Calculated properties

Q: What does HSE06@PBE give for tetragonal hafnium oxide(100) (12.4 Å thick layer)?
A: The calculated smallest direct gap is 5.258 eV.
When bulk HfO2 (phase not stated) is measured, the smallest direct gap is 5.9 eV.

Q: What does AM05 give for the point defect Vac<sub>C</sub><sup>0</sup> (site 3 of 3) in Pb<sub>2</sub>Si<sub>3</sub>C<sub>5</sub> [C2, monoclinic] (vs. pure elements, 30 atoms/cell) (remark: doubtful: it includes the strain energy of another functional's geometry)?
A: The formation energy is 1.0 eV.

Q: What does HSE06@PBE give for the point defect In<sub>Ga</sub><sup>0</sup> in ordered InGa<sub>0.5</sub>Al<sub>0.5</sub>O<sub>3</sub> [P-6m2, hexagonal] (40 atoms per supercell)?
A: The calculated widest gap near the Fermi level is 3.385 eV and the calculated gap between filled and empty levels is 3.385 eV.

Task: estimate the PBE0@PBE result for a sheet of Bi2Br3I3 [Cm] (1 layer).
Answer: calculated smallest direct gap 4.308 eV

Task: estimate the PBEsol result for Bi substituting for Sn in Au2ZnSnTe4 [I-42m] (1 in 4).
Answer: density of states within about 0.4 eV of the Fermi level 0.288 states/eV per atom

Q: What does RPBE give for a (100)-oriented film of zirconia (ZrO<sub>2</sub>) (thickness t ≈ 8 Å)?
A: The ionization energy is 7.2 eV.

Task: estimate the HSE06 result for the point defect Se<sub>S</sub> in Co<sub>2</sub>ZnS<sub>4</sub> [I4<sub>1</sub>/amd, tetragonal] (1/16 substitution).
Answer: calculated widest gap near the Fermi level 1.612 eV and calculated gap between filled and empty levels 1.612 eV

Q: What does PBE+D3 give for a (11-20)-oriented surface of calcium nitride bromide (Ca<sub>2</sub>NBr) [R-3m, rhombohedral] (5.5 Å thick layer)?
A: The ionization energy is 2.9 eV.

Task: estimate the PBE+D3(BJ) result for the point defect W<sub>Mo</sub><sup>0</sup> in ordered W<sub>0.5</sub>Mo<sub>0.5</sub>STe [P3m1, trigonal] (vs. pure elements, 24 atoms/cell).
Answer: formation energy 0.4 eV

Q: What does r2SCAN give for the (11-20) surface of SnGeSSe [R3m] (4.0 Å film)?
A: The electron affinity is 3.7 eV.

Task: estimate the r2SCAN result for titanium diantimonide (TiSb<sub>2</sub>) [I4/mcm, tetragonal].
Answer: lattice constant a 6.703 Å and lattice constant c 5.801 Å
In the lab, TiSb2 (I4/mcm) shows a = 6.666, c = 5.817 Å (CuAl2 type).

Task: estimate the rSCAN result for wurtzite mercury sulfide(11-20) (4.2 Å thick layer).
Answer: calculated smallest direct gap 1.765 eV
In the lab, bulk HgS (α (cinnabar, hexagonal), P3121) shows a band gap of 2.0 eV.

Task: estimate the r2SCAN result for the point defect Pb<sub>Si</sub><sup>0</sup> in Pb<sub>3</sub>Si<sub>2</sub>C [I-4m2, tetragonal] (30 atoms per supercell).
Answer: mean outward shift of the defect site's first shell of neighbours 0.212 Å and largest shift of a host atom 0.292 Å

Q: What does PBEsol give for the point defect Si<sub>Ga</sub> in Al<sub>2</sub>GaN<sub>3</sub> [Cmc2<sub>1</sub>, orthorhombic] (1/4 substitution)?
A: The lattice constant a is 3.136 Å, the lattice constant b is 16.18 Å, the lattice constant c is 5.075 Å, the mean distance from the doped site to its 4 nearest neighbours is 1.777 Å and the change in volume per atom is -0.275 %.

Task: estimate the MACE-MPA-0 (machine-learned potential) result for the point defect Ga<sub>Cd</sub> (site 3 of 6) in ordered CdS<sub>0.5</sub>Se<sub>0.5</sub> [P3m1, trigonal] (1/18 substitution).
Answer: substitution energy 0.6 eV

Q: What does HSE06 give for the (110) surface of rock-salt CsF [Fm-3m] (4.3 Å film)?
A: The calculated band gap is 5.8 eV.
When bulk CsF (rocksalt, Fm-3m) is measured, the band gap is 9.9 eV.